First-principles data

Cr2Hf2WC5 (R-3m), Mo incorporated on the W sublattice (MoW), 1/4 substitution
functional: DFT (r2SCAN)
substitution energy E_sub: -0.10 eV

MoIrSi (Pnma), As substituting for Si, 1 in 8
functional: DFT-PBEsol
substitution energy E_sub: 1.25 eV

HgZn3Te4 (R3m), Sb incorporated on the Te sublattice (SbTe) (site 4 of 4), 1/16 substitution
functional: r²SCAN+D3(BJ)
remark: doubtful: it includes the strain energy of another functional's geometry
substitution energy E_sub: 1.48 eV

Nb3V2C2N3 (P3m1), Mo incorporated on the Nb sublattice (Mo(Nb)) (site 1 of 3), 1/12 substitution
functional: hybrid DFT (HSE06)
substitution energy E_sub: 0.24 eV

LiInSi2O6 clinopyroxene, Sb incorporated on the Si sublattice (SbSi), 1/8 substitution
functional: hybrid DFT (HSE06)
remark: doubtful: it includes the strain energy of another functional's geometry
substitution energy E_sub: 6.84 eV

ZrCu2Ga (Fm-3m), Si substituting for Ga, 1 in 8
functional: r²SCAN+D3(BJ)-ATM
substitution energy E_sub: 0.51 eV

L12 PdCu3, In incorporated on the Cu sublattice (InCu), 1/24 substitution
functional: SOGGA
remark: doubtful: it includes the strain energy of another functional's geometry
substitution energy E_sub: -0.69 eV

Nb3S4 (P63/m), vanadium incorporated on the Nb sublattice, 1/12 substitution
functional: TM
remark: doubtful: it includes the strain energy of another functional's geometry
substitution energy E_sub: 0.44 eV

LN-type ZnSnO3, Sc incorporated on the Sn sublattice (ScSn), 1/8 substitution
functional: MACE-MPA-0 (machine-learned potential)
substitution energy E_sub: -3.92 eV

2H-NbSe2 (P63/mmc), W incorporated on the Nb sublattice (WNb), 1/8 substitution
functional: DFT (r2SCAN)
remark: doubtful: it includes the strain energy of another functional's geometry
substitution energy E_sub: 1.14 eV

AgCuAsO4 (I-4), Pt incorporated on the Ag sublattice (PtAg), 1/4 substitution
functional: AM05
remark: doubtful: it includes the strain energy of another functional's geometry
substitution energy E_sub: 0.68 eV

Si2CN4 (Pc), Cr incorporated on the Si sublattice (CrSi), 1/8 substitution
functional: DFT-PBEsol
remark: doubtful: it relaxed to a cell whose proportions differ from the given one's by over 8%
substitution energy E_sub: 3.00 eV

ZrTiN (Pmmn), C incorporated on the N sublattice (CN), 1/8 substitution
functional: DFT (LDA)
remark: doubtful: it includes the strain energy of another functional's geometry
substitution energy E_sub: 2.62 eV

TaWV2S8 (P-6m2), Cl incorporated on the S sublattice (Cl(S)) (site 4 of 4), 1/24 substitution
functional: MS0
remark: doubtful: it includes the strain energy of another functional's geometry
substitution energy E_sub: 1.35 eV

NbRu3Al2 (P4/mmm), Zn substituting for Al, 1 in 8
functional: DFT (r2SCAN)
remark: doubtful
substitution energy E_sub: 1.56 eV

HfZr4N4 (I4/m), Bi incorporated on the Hf sublattice (BiHf), 1/4 substitution
functional: DFT-PBEsol
substitution energy E_sub: 4.68 eV

TaP (I41md), Sn incorporated on the Ta sublattice (SnTa), 1/18 substitution
functional: DFT-PBEsol
substitution energy E_sub: 4.53 eV

Heusler MgNi2In, Sn incorporated on the Mg sublattice (SnMg), 1/8 substitution
functional: DFT (LDA)
remark: doubtful: it includes the strain energy of another functional's geometry
substitution energy E_sub: 0.31 eV

TaZn3 (P4/mmm), Cu substituting for Zn (next to 4 Ta and 8 Zn), 1 in 24
functional: r²SCAN+SOC
remark: doubtful: it includes the strain energy of another functional's geometry
substitution energy E_sub: -0.21 eV

MgB4 (Pnma), Be incorporated on the B sublattice (BeB) (5-fold site), 1/32 substitution
functional: hybrid DFT (HSE06)
remark: doubtful
substitution energy E_sub: 1.87 eV

Sn2Ge2Se3Te (Pm), Bi incorporated on the Te sublattice (BiTe) (3-fold site), 1/4 substitution
functional: DFT (LDA)
remark: doubtful: it includes the strain energy of another functional's geometry
substitution energy E_sub: 1.08 eV

In4Ga4PSb7 (Pm), Ge incorporated on the Ga sublattice (GeGa) (site 1 of 4), 1/8 substitution
functional: OFR2
remark: doubtful: it includes the strain energy of another functional's geometry
substitution energy E_sub: 1.05 eV

SrGeOSe2 (P212121), La incorporated on the Sr sublattice (LaSr), 1/8 substitution
functional: r²SCAN+D3(BJ)
remark: doubtful: it includes the strain energy of another functional's geometry
substitution energy E_sub: 0.52 eV

Ta2O5 (Cmmm), Cr incorporated on the Ta sublattice (CrTa), 1/8 substitution
functional: r²SCAN+rVV10
substitution energy E_sub: 5.02 eV